Simulation summary

amorphous indium zinc oxide with an atomic In:Zn ratio of 5:1, H atom (of a hydroxyl; nearest O at 0.978 and 2.13 Å; its O has In at 2.05 Å (which has 4 O), In at 2.18 Å (6 O)) at interstitial H (charge -1; as a hydroxyl; nearest metals In at 2.7 Å, In at 2.7 Å, In at 2.9 Å, In at 3.3 Å and In at 3.3 Å) / LAK on r2SCAN geometries (remark: such values missed their lab check, which had only other elements; a learned potential made the glass; metals trap two of the electrons, and in HSE06 such forms are almost never as stable as charge +1; includes a lasting rearrangement of the glass) / nuclear quadrupole coupling constant C_Q of ²H: 0.260 MHz / η_Q: 0.06
amorphous indium zinc oxide with an atomic In:Zn ratio of 1:3, H atom (of a hydroxyl; nearest O at 0.982 and 1.98 Å; its O has Zn at 2.07 Å (which has 5 O), Zn at 2.17 Å (4 O), In at 2.21 Å (5 O)) at interstitial H (charge -1; as a hydroxyl; nearest metals In at 2.4 Å, In at 2.5 Å, Zn at 2.6 Å, Zn at 2.8 Å and In at 3.0 Å) / HSE06 on r2SCAN geometries (remark: such values missed their lab check, which had only other elements; a learned potential made the glass; it may ionize in a larger cell; metals trap two of the electrons, and in HSE06 such forms are almost never as stable as charge +1) / nuclear quadrupole coupling constant C_Q of ²H: 0.248 MHz / η_Q: 0.11
amorphous gallium zinc oxide with an atomic Ga:Zn ratio of 5:1, H atom (neighbours Ga at 1.58 Å (which has 3 O), Zn at 1.85 Å (4 O); nearest O at 2.45 and 2.61 Å) at interstitial H (charge -1; as H on metal; nearest metals Ga at 1.6 Å, Zn at 1.9 Å, Ga at 3.0 Å, Ga at 3.2 Å and Ga at 3.2 Å) / LAK on r2SCAN geometries (remark: such values missed their lab check, which had only other elements; a learned potential made the glass; usually not the lowest form at this charge) / nuclear quadrupole coupling constant C_Q of ²H: 0.086 MHz / η_Q: 0.15
amorphous In-Ga oxide (In:Ga = 2:1), H atom (of a hydroxyl; nearest O at 0.983 and 1.82 Å; its O has Ga at 1.93 Å (which has 5 O), In at 2.21 Å (6 O), Ga at 2.34 Å (5 O)) at interstitial H (charge +1; as a hydroxyl; nearest metals Ga at 2.4 Å, In at 2.6 Å, Ga at 2.8 Å, Ga at 2.9 Å and In at 3.0 Å) / HSE06 on r2SCAN geometries (remark: such values missed their lab check, which had only other elements; a learned potential made the glass) / nuclear quadrupole coupling constant C_Q of ²H: 0.238 MHz / η_Q: 0.09
amorphous indium gallium oxide with an atomic In:Ga ratio of 1:5, H atom (neighbours Ga at 1.57 Å (which has 3 O), Ga at 2.03 Å (3 O); nearest O at 2.50 and 2.59 Å) at an O vacancy holding one H (charge -1; as H on metal; the missing O was bonded to 3 Ga; nearest metals Ga at 1.4 Å, Ga at 1.9 Å, Ga at 2.0 Å, Ga at 3.2 Å and Ga at 3.5 Å) / LAK on r2SCAN geometries (remark: such values missed their lab check, which had only other elements; a learned potential made the glass; metals trap two of the electrons, and in HSE06 such forms are almost never as stable as charge +1) / nuclear quadrupole coupling constant C_Q of ²H: 0.073 MHz / η_Q: 0.36
amorphous In-Zn oxide (In:Zn = 1:1), H atom (of a hydroxyl; nearest O at 1.009 and 1.64 Å; its O has In at 2.11 Å (which has 5 O), In at 2.28 Å (5 O), In at 2.36 Å (5 O)) at an O vacancy holding two H (charge +2; as one H on metal and a hydroxyl; the missing O was bonded to 3 In; nearest metals In at 1.9 Å, In at 2.3 Å, In at 2.7 Å, Zn at 3.3 Å and Zn at 3.4 Å) / HSE06 on r2SCAN geometries (remark: such values missed their lab check, which had only other elements; a learned potential made the glass; includes a lasting rearrangement of the glass) / nuclear quadrupole coupling constant C_Q of ²H: 0.179 MHz / η_Q: 0.12
Ga₂O₃ (amorphous), H atom (neighbours Ga at 1.53 Å (which has 3 O); nearest O at 2.65 and 2.73 Å) at an O vacancy holding one H (charge -1; as H on metal; the missing O was bonded to 3 Ga; nearest metals Ga at 1.9 Å, Ga at 1.9 Å, Ga at 2.0 Å, Ga at 2.6 Å and Ga at 3.2 Å) / DFT-r2SCAN (remark: such values missed their lab check, which had only other elements; a learned potential made the glass; metals trap two of the electrons) / nuclear quadrupole coupling constant C_Q of ²H: 0.090 MHz / η_Q: 0.05
amorphous In-Ga-Zn oxide (In:Ga:Zn = 10:1:1), H atom (neighbours In at 1.80 Å (which has 4 O), In at 2.12 Å (5 O); nearest O at 2.27 and 2.66 Å) at an O vacancy with one H 3.1 Å away (charge -1; as H on metal; the missing O was bonded to 4 In; the metals nearest to the vacant site are In at 1.7 Å, In at 1.9 Å, In at 2.2 Å, In at 3.1 Å and In at 3.7 Å) / LAK on r2SCAN geometries (remark: such values missed their lab check, which had only other elements; a learned potential made the glass; it may ionize in a larger cell; metals trap two of the electrons, and in HSE06 such forms are almost never as stable as charge +1) / nuclear quadrupole coupling constant C_Q of ²H: 0.067 MHz / η_Q: 0.10
amorphous In-Ga-Zn oxide (In:Ga:Zn = 2:1:3), H atom (of a hydroxyl; nearest O at 0.966 and 2.37 Å; its O has Zn at 1.94 Å (which has 5 O), Zn at 1.97 Å (5 O)) at interstitial H (charge -1; as a hydroxyl; nearest metals Zn at 2.3 Å, Zn at 2.4 Å, Ga at 2.7 Å, Zn at 2.9 Å and Ga at 3.0 Å) / LAK on r2SCAN geometries (remark: such values missed their lab check, which had only other elements; a learned potential made the glass; it may ionize in a larger cell; metals trap two of the electrons, and in HSE06 such forms are almost never as stable as charge +1) / nuclear quadrupole coupling constant C_Q of ²H: 0.305 MHz / η_Q: 0.04
InGaZnO₄ (amorphous), H atom (of a hydroxyl; nearest O at 0.965 and 2.56 Å; its O has In at 2.21 Å (which has 6 O), In at 2.22 Å (6 O), Ga at 2.23 Å (5 O)) at interstitial H (charge +1; as a hydroxyl; nearest metals Ga at 2.6 Å, In at 2.7 Å, In at 2.7 Å, Ga at 3.0 Å and Zn at 3.4 Å) / HSE06 on r2SCAN geometries (remark: such values missed their lab check, which had only other elements; a learned potential made the glass; includes a lasting rearrangement of the glass) / nuclear quadrupole coupling constant C_Q of ²H: 0.308 MHz / η_Q: 0.03
amorphous In-Ga-Zn oxide (In:Ga:Zn = 3:1:2), H atom (of a hydroxyl; nearest O at 0.973 and 2.11 Å; its O has Zn at 1.92 Å (which has 4 O), Zn at 2.03 Å (5 O), Zn at 2.15 Å (4 O)) at interstitial H (charge +1; as a hydroxyl; nearest metals Zn at 2.4 Å, Zn at 2.5 Å, Zn at 2.7 Å, Zn at 2.8 Å and Ga at 3.1 Å) / HSE06 on r2SCAN geometries (remark: such values missed their lab check, which had only other elements; a learned potential made the glass) / nuclear quadrupole coupling constant C_Q of ²H: 0.277 MHz / η_Q: 0.04
amorphous In-Ga-Zn oxide (In:Ga:Zn = 1:3:2), H atom (neighbours Zn at 1.68 Å (which has 3 O), Zn at 1.72 Å (4 O); nearest O at 2.40 and 2.58 Å) at interstitial H (charge -1; as H on metal; nearest metals Zn at 1.7 Å, Zn at 1.7 Å, Ga at 2.6 Å, Ga at 3.0 Å and Zn at 3.6 Å) / HSE06 on r2SCAN geometries (remark: such values missed their lab check, which had only other elements; a learned potential made the glass; usually not the lowest form at this charge) / nuclear quadrupole coupling constant C_Q of ²H: 0.062 MHz / η_Q: 0.21
In-Ga-Zn oxide (amorphous, 4:1:1 metal atomic ratio), H atom (neighbours Zn at 1.56 Å (which has 3 O), In at 2.35 Å (6 O); nearest O at 2.66 and 2.67 Å) at interstitial H (charge -1; as H on metal; nearest metals Zn at 1.6 Å, In at 2.4 Å, Ga at 2.9 Å, In at 3.0 Å and In at 3.0 Å) / HSE06 on r2SCAN geometries (remark: such values missed their lab check, which had only other elements; a learned potential made the glass; usually not the lowest form at this charge) / nuclear quadrupole coupling constant C_Q of ²H: 0.065 MHz / η_Q: 0.21
amorphous gallium zinc oxide with an atomic Ga:Zn ratio of 1:1, H atom (neighbours Ga at 1.69 Å (which has 2 O), Zn at 1.90 Å (3 O), Zn at 1.90 Å (4 O); nearest O at 2.47 and 2.55 Å) at an O vacancy holding one H (charge -1; as H on metal; the missing O was bonded to 2 Ga and 2 Zn; nearest metals Ga at 1.1 Å, Ga at 1.7 Å, Zn at 2.3 Å, Zn at 2.4 Å and Zn at 3.5 Å) / DFT-r2SCAN (remark: such values missed their lab check, which had only other elements; a learned potential made the glass; metals trap two of the electrons) / nuclear quadrupole coupling constant C_Q of ²H: 0.046 MHz / η_Q: 0.58
amorphous gallium zinc oxide with an atomic Ga:Zn ratio of 1:2, H atom (of a hydroxyl; nearest O at 0.996 and 1.73 Å; its O has Ga at 1.84 Å (which has 4 O), Ga at 1.88 Å (4 O)) at interstitial H (charge -1; as a hydroxyl; nearest metals Ga at 2.4 Å, Ga at 2.5 Å, Zn at 2.8 Å, Ga at 2.8 Å and Zn at 3.3 Å) / HSE06 on r2SCAN geometries (remark: such values missed their lab check, which had only other elements; a learned potential made the glass; it may ionize in a larger cell; metals trap two of the electrons, and in HSE06 such forms are almost never as stable as charge +1; includes a lasting rearrangement of the glass) / nuclear quadrupole coupling constant C_Q of ²H: 0.206 MHz / η_Q: 0.10
amorphous In-Ga-Zn oxide (In:Ga:Zn = 1:4:1), H atom (neighbours Ga at 1.57 Å (which has 3 O); nearest O at 2.63 and 2.69 Å) at an O vacancy holding two H (charge +2; as one H on metal and a hydroxyl; the missing O was bonded to 2 Ga and 1 Zn; nearest metals Ga at 1.9 Å, Ga at 2.2 Å, Zn at 2.6 Å, Ga at 3.0 Å and Ga at 3.6 Å) / HSE06 on r2SCAN geometries (remark: such values missed their lab check, which had only other elements; a learned potential made the glass) / nuclear quadrupole coupling constant C_Q of ²H: 0.075 MHz / η_Q: 0.17